- the gas-phase protolysis MoO2F2 + (CH3)2NNH2 → MoO2(CH3N(CH3)NH)F + HF: ωB97M-V//ωB97X-D3(BJ) Eckart transmission coefficient for the highest-energy transition state at 100 °C 1, Eckart transmission coefficient for the highest-energy transition state at 200 °C 1, Eckart transmission coefficient for the highest-energy transition state at 300 °C 1, Eckart transmission coefficient for the highest-energy transition state at 400 °C 1
- the gas-phase protolysis Al(CH3)3 + (CH3)2NNH2 → Al(CH3N(CH3)NH)(CH3)2 + CH4: ωB97M-V//ωB97X-D3(BJ) Eckart transmission coefficient for the highest-energy transition state at 100 °C 3, Eckart transmission coefficient for the highest-energy transition state at 200 °C 2, Eckart transmission coefficient for the highest-energy transition state at 300 °C 1.6, Eckart transmission coefficient for the highest-energy transition state at 400 °C 1.4
- SiH(CH₃)(OH)₂ + H₂O → SiH(OH)₃ + CH₄ (gas-phase protonolysis): ωB97M-V//ωB97X-D3(BJ) Eckart transmission coefficient for the highest-energy transition state at 100 °C 4, Eckart transmission coefficient for the highest-energy transition state at 200 °C 2.2, Eckart transmission coefficient for the highest-energy transition state at 300 °C 1.7, Eckart transmission coefficient for the highest-energy transition state at 400 °C 1.4
- ligand redistribution Ti(CH₃)Cl₃(g) + SiH₂Cl₂(g) → TiHCl₃(g) + SiHCl₂CH₃(g): ωB97M-V//ωB97X-D3(BJ) Eckart transmission coefficient for the highest-energy transition state at 100 °C 1, Eckart transmission coefficient for the highest-energy transition state at 200 °C 1, Eckart transmission coefficient for the highest-energy transition state at 300 °C 1, Eckart transmission coefficient for the highest-energy transition state at 400 °C 1
- the gas-phase protolysis SiHCl(CH3)2 + H2 → SiH2ClCH3 + CH4: ωB97M-V//ωB97X-D3(BJ) Eckart transmission coefficient for the highest-energy transition state at 100 °C 3.7, Eckart transmission coefficient for the highest-energy transition state at 200 °C 2.1, Eckart transmission coefficient for the highest-energy transition state at 300 °C 1.6, Eckart transmission coefficient for the highest-energy transition state at 400 °C 1.4
- gas-phase abstraction Mo(PhMe)2 + CH3 → Mo(cyclo[C(CH2)CHCHCHCHCH])(PhMe) + CH4: ωB97M-V//ωB97X-D3(BJ) Eckart transmission coefficient for the highest-energy transition state at 100 °C 14, Eckart transmission coefficient for the highest-energy transition state at 200 °C 4.5, Eckart transmission coefficient for the highest-energy transition state at 300 °C 2.7, Eckart transmission coefficient for the highest-energy transition state at 400 °C 2
- the gas-phase insertion Si(CH3)3(N(CH3)2) + GeH2 → CH3GeH2Si(CH3)2N(CH3)CH3: ωB97M-V//ωB97X-D3(BJ) Eckart transmission coefficient for the highest-energy transition state at 100 °C 1.1, Eckart transmission coefficient for the highest-energy transition state at 200 °C 1, Eckart transmission coefficient for the highest-energy transition state at 300 °C 1, Eckart transmission coefficient for the highest-energy transition state at 400 °C 1
- the gas-phase protolysis VOCl3 + (CH3)2NNH2 → VO(CH3N(CH3)NH)Cl2 + HCl: ωB97M-V//ωB97X-D3(BJ) Eckart transmission coefficient for the highest-energy transition state at 100 °C 1, Eckart transmission coefficient for the highest-energy transition state at 200 °C 1, Eckart transmission coefficient for the highest-energy transition state at 300 °C 1, Eckart transmission coefficient for the highest-energy transition state at 400 °C 1
- the gas-phase protolysis GeH4 + HN(CH3)2 → GeH3N(CH3)2 + H2: ωB97M-V//ωB97X-D3(BJ) Eckart transmission coefficient for the highest-energy transition state at 100 °C 3.9, Eckart transmission coefficient for the highest-energy transition state at 200 °C 2.1, Eckart transmission coefficient for the highest-energy transition state at 300 °C 1.6, Eckart transmission coefficient for the highest-energy transition state at 400 °C 1.4
- oxidative addition RhCl₃(g) + Cl₂(g) → RhCl₅(g): ωB97M-V//ωB97X-D3(BJ) κ_Eck (highest-energy TS, triplet channel, 100 °C) 1.3, κ_Eck (highest-energy TS, triplet channel, 200 °C) 1.2, κ_Eck (highest-energy TS, triplet channel, 300 °C) 1.1, κ_Eck (highest-energy TS, triplet channel, 400 °C) 1.1
- gas-phase protonolysis Ti(N(CH₃)₂)4 + H₂O₂ → Ti(N(CH₃)₂)3(OOH) + HN(CH₃)₂: ωB97M-V//ωB97X-D3(BJ) Eckart transmission coefficient for the highest-energy transition state at 100 °C 1, Eckart transmission coefficient for the highest-energy transition state at 200 °C 1, Eckart transmission coefficient for the highest-energy transition state at 300 °C 1, Eckart transmission coefficient for the highest-energy transition state at 400 °C 1
- the gas-phase protolysis Ru(C2H5)Cp(CO)2 + CH3SH → Ru(CH3S)Cp(CO)2 + C2H6: ωB97M-V//ωB97X-D3(BJ) Eckart transmission coefficient for the highest-energy transition state at 100 °C 1.9, Eckart transmission coefficient for the highest-energy transition state at 200 °C 1.4, Eckart transmission coefficient for the highest-energy transition state at 300 °C 1.3, Eckart transmission coefficient for the highest-energy transition state at 400 °C 1.2
- ligand redistribution GaH(CH₃)₂(g) + SiH₄(g) → GaH₂(CH₃)(g) + SiH₃CH₃(g): ωB97M-V//ωB97X-D3(BJ) Eckart transmission coefficient for the highest-energy transition state at 100 °C 1.1, Eckart transmission coefficient for the highest-energy transition state at 200 °C 1.1, Eckart transmission coefficient for the highest-energy transition state at 300 °C 1.1, Eckart transmission coefficient for the highest-energy transition state at 400 °C 1
- gas-phase protolysis TaH3Cp2 + N2H4 → TaH2(NH2NH)Cp2 + H2: ωB97M-V//ωB97X-D3(BJ) Eckart transmission coefficient for the highest-energy transition state at 100 °C 1.1, Eckart transmission coefficient for the highest-energy transition state at 200 °C 1, Eckart transmission coefficient for the highest-energy transition state at 300 °C 1, Eckart transmission coefficient for the highest-energy transition state at 400 °C 1
- gas-phase protolysis Ru(Me-amd)2(CO)2 + (CH3)2NNH2 → Ru(CH3N(CH3)NH)(Me-amd)(CO)2 + HMe-amd, HMe-amd: N,N'-dimethylacetamidine, Me-amd: N,N'-dimethylacetamidinate: ωB97M-V//ωB97X-D3(BJ) Eckart transmission coefficient for the highest-energy transition state at 100 °C 1, Eckart transmission coefficient for the highest-energy transition state at 200 °C 1, Eckart transmission coefficient for the highest-energy transition state at 300 °C 1, Eckart transmission coefficient for the highest-energy transition state at 400 °C 1
- gas-phase abstraction by NH₂ from Ni(tmeda)Cl₂, giving Ni(CH₃N(CH₂)CH₂CH₂N(CH₃)CH₃)Cl₂ and NH₃, tmeda: tetramethylethylenediamine: ωB97M-V//ωB97X-D3(BJ) (ωB97X-V for some structures) (remark: spin-contaminated) Eckart transmission coefficient for the highest-energy transition state at 100 °C 2.8, Eckart transmission coefficient for the highest-energy transition state at 200 °C 1.8, Eckart transmission coefficient for the highest-energy transition state at 300 °C 1.5, Eckart transmission coefficient for the highest-energy transition state at 400 °C 1.3
- the gas-phase oxidative addition WCp2 + GeH4 → WH(GeH3)Cp2: ωB97M-V//ωB97X-D3(BJ) (remark: spin-contaminated) κ_Eckart (singlet path, highest TS, 100 °C) 1, κ_Eckart (singlet path, highest TS, 200 °C) 1, κ_Eckart (singlet path, highest TS, 300 °C) 1, κ_Eckart (singlet path, highest TS, 400 °C) 1
- protonolysis reaction Ga(CH₃)₃ + (CH₃)₃CNH₂ → Ga((CH₃)₃CNH)(CH₃)₂ + CH₄ in the gas phase: ωB97M-V//ωB97X-D3(BJ) Eckart transmission coefficient for the highest-energy transition state at 100 °C 7.4, Eckart transmission coefficient for the highest-energy transition state at 200 °C 3.1, Eckart transmission coefficient for the highest-energy transition state at 300 °C 2.1, Eckart transmission coefficient for the highest-energy transition state at 400 °C 1.7
- oxidative addition Pt(CH₂CHCH₂)₂(g) + H₂O(g) → PtH(CH₂CHCH₂)₂(OH)(g): ωB97M-V//ωB97X-D3(BJ) Eckart transmission coefficient for the highest-energy transition state at 100 °C 2.1, Eckart transmission coefficient for the highest-energy transition state at 200 °C 1.6, Eckart transmission coefficient for the highest-energy transition state at 300 °C 1.4, Eckart transmission coefficient for the highest-energy transition state at 400 °C 1.2
- RuHCl₃ + H₂ → RuH₂Cl₂ + HCl (gas-phase protonolysis): ωB97M-V//ωB97X-D3(BJ) κ_Eckart (singlet path, highest TS, 100 °C) 1.1, κ_Eckart (singlet path, highest TS, 200 °C) 1.1, κ_Eckart (singlet path, highest TS, 300 °C) 1, κ_Eckart (singlet path, highest TS, 400 °C) 1
- gas-phase oxidative addition Ru(C2H5)Cp(CO) + HF → RuH(C2H5)CpF(CO): ωB97M-V//ωB97X-D3(BJ) Eckart transmission coefficient for the highest-energy transition state at 100 °C 2.1, Eckart transmission coefficient for the highest-energy transition state at 200 °C 1.6, Eckart transmission coefficient for the highest-energy transition state at 300 °C 1.4, Eckart transmission coefficient for the highest-energy transition state at 400 °C 1.3
- ligand redistribution GaF₃(g) + GeH₄(g) → GaHF₂(g) + GeH₃F(g): ωB97M-V//ωB97X-D3(BJ) Eckart transmission coefficient for the highest-energy transition state at 100 °C 1.1, Eckart transmission coefficient for the highest-energy transition state at 200 °C 1, Eckart transmission coefficient for the highest-energy transition state at 300 °C 1, Eckart transmission coefficient for the highest-energy transition state at 400 °C 1